the bcc Mo(110) / about 7 Å of melt-quenched MoO2 / bcc W(110) junction (the lowest in energy of 3 small samples, listed from the bottom up, strained by up to 0.3%, close-packed rows parallel) was studied in LDA + Landauer transport (remark: the same calculation in r2SCAN missed its lab check on sharp joins of pure metals; a learned potential made the glass; the film has reacted with the leads; its magnetic state is unsure), where its areal resistance equals 5.71 fΩ m², its average probability that an electron coming from the lower Mo is reflected equals 87.4 %, its mean electron reflectance for downward incidence from the upper W equals 84.1 % and its Landauer–Büttiker conductance per unit area equals 0.1502 ×10¹⁵ S/m².
Within r2SCAN+rVV10, wurtzite AlN with Mg on 8.33% of the cation sites and Si on 8.33% of the cation sites ((0001) film at -2% biaxial strain, one quasi-random Al40Mg4Si4N48 cell, single domain) (remark: not checked against measurements) is found to have a 33 component of the piezoelectric stress tensor e of 1.14 C/m², a 31 component of the piezoelectric stress tensor e of -0.71 C/m², a 15 component of the piezoelectric stress tensor e of -0.46 C/m² and an effective piezoelectric stress coefficient e$_{31}$,f of a clamped film of -1.00 C/m².